Calculated properties

Task: estimate the r2SCAN result for Sc9Sb3N8 in P-3m1.
Answer: elongation of the equilibrium crystal shape 1 and percentage of total facet area from the dominant form in the equilibrium morphology 95 %

Task: estimate the r2SCAN+rVV10 result for LiGeSi3As4 in C2/m.
Answer: elongation of the equilibrium crystal shape 1.21, flatness of the Wulff construction 2.41, percentage of total facet area from the dominant form in the equilibrium morphology 52 %, weighted surface energy γ̄ (Wulff shape) 0.44 J/m², formation energy at a particle size of 5 nm -0.077 eV atom⁻¹ and degree of sphericity of the equilibrium crystal habit 0.75

Q: What does r2SCAN+rVV10 give for CsNi27Ge9Te18 in P-6m2?
A: The elongation of the equilibrium crystal shape is 1, the flatness of the Wulff construction is 7.31, the percentage of total facet area from the dominant form in the equilibrium morphology is 75 %, the weighted surface energy γ̄ (Wulff shape) is 0.22 J/m², the formation energy at a particle size of 5 nm is -0.170 eV atom⁻¹ and the degree of sphericity of the equilibrium crystal habit is 0.53.

Task: estimate the r2SCAN+rVV10 result for In2BiP in I-42d.
Answer: elongation of the equilibrium crystal shape 1, flatness of the Wulff construction 1, percentage of total facet area from the dominant form in the equilibrium morphology 61 %, weighted surface energy γ̄ (Wulff shape) 0.58 J/m², formation energy at a particle size of 5 nm -0.011 eV atom⁻¹ and degree of sphericity of the equilibrium crystal habit 0.92